Computed values

| crystal | space group | system | theory | remark | result |
|---|---|---|---|---|---|
| Ba2 Cu5 S6 Y1 | C2/m, #12 | - | HSE06 + spin-orbit coupling | - | intrinsic Seebeck coefficient along the direction of highest electrical conductivity at 900 K -429 μV K⁻¹; Seebeck coefficient α without doping (second most conductive axis, T = 900 K) -727 μV K⁻¹; S (undoped, third-best conducting axis, 900 K) 957 μV K⁻¹ |
| Hf2SeS3 | P-3m1 | holes | HSE06 + spin-orbit coupling | - | Seebeck coefficient at 600 K and a carrier concentration of 1e+18 cm⁻³ 645 μV K⁻¹; Seebeck coefficient at 600 K and a carrier concentration of 1e+19 cm⁻³ 447 μV K⁻¹; Seebeck coefficient at 600 K and a carrier concentration of 1e+20 cm⁻³ 253 μV K⁻¹; Seebeck coefficient at 600 K and a carrier concentration of 1e+21 cm⁻³ 84 μV K⁻¹ |
| CaAs2O6 | P-31m | electrons | r2SCAN + spin-orbit coupling | - | Seebeck coefficient at 900 K and a carrier concentration of 1e+18 cm⁻³ -547 μV K⁻¹; Seebeck coefficient at 900 K and a carrier concentration of 1e+19 cm⁻³ -350 μV K⁻¹; Seebeck coefficient at 900 K and a carrier concentration of 1e+20 cm⁻³ -167 μV K⁻¹ |
| Au1 Ba1 Sc1 Se3 | P2_1/m, #11 | valence-band holes | r2SCAN + spin-orbit coupling | The undoped crystal's own electrons and holes change the coefficient by 10 μV/K or more up to 10¹⁹ per cm³ at 600 K and up to 10²⁰ at 900 K, and the second set's often at heavier doping and lower temperature too. Those values, of which some even have their sign reversed, hang on the gap, and on giving electrons and holes the same relaxation time. r2SCAN usually makes a gap too narrow. HSE06 gives these bands a gap of 0.87 eV | maximum PF/τ at room temperature 4.6 ×10¹⁰ W/(m K² s); maximum PF/τ at 600 K 11 ×10¹⁰ W/(m K² s); maximum PF/τ at 900 K 14 ×10¹⁰ W/(m K² s) |